Simulation summary

FrGaS<sub>2</sub> (space group #15)
functional: r2SCAN+rVV10
volume: 31.3 Å³/atom